Simulation summary

Q: What does r2SCAN+rVV10 give for diantimony trioxide (Pccn)?
A: The magnetic moment is 0.00 μB/atom.

Task: estimate the r2SCAN+rVV10 result for SrIrH7 (P21212).
Answer: magnetic moment 0.00 μB/atom

Task: estimate the DFT (r2SCAN) result for Ag2TaSbO6 (R-3).
Answer: magnetic moment 0.00 μB/atom

Q: What does DFT-PBEsol give for CsScO2 (I-42d)?
A: The magnetic moment is 0.00 μB/atom.

Task: estimate the r2SCAN+rVV10 result for CsAlGeSe4 (I-4).
Answer: magnetic moment 0.00 μB/atom

Q: What does r2SCAN+rVV10 give for SrHg2Cd2 (I4/mmm)?
A: The magnetic moment is 0.00 μB/atom.

Task: estimate the DFT (r2SCAN) result for Au2BiP2 (Cmcm).
Answer: magnetic moment 0.00 μB/atom

Q: What does DFT (r2SCAN) give for HfTiTc (I4mm) (remark: the magnetic order is undecided)?
A: The magnetic moment is 0.37 μB/atom.

Q: What does DFT (r2SCAN) give for Rb2CdTiSe4 (Fddd)?
A: The magnetic moment is 0.00 μB/atom.

Q: What does hybrid DFT (HSE06) give for SrCaSn2O6 (Imm2)?
A: The magnetic moment is 0.00 μB/atom.

Q: What does r2SCAN+rVV10 give for TlCuTe2 (P4/nmm)?
A: The magnetic moment is 0.00 μB/atom.

Q: What does DFT (r2SCAN) give for Ru3OsSi4 (R-3m)?
A: The magnetic moment is 0.00 μB/atom.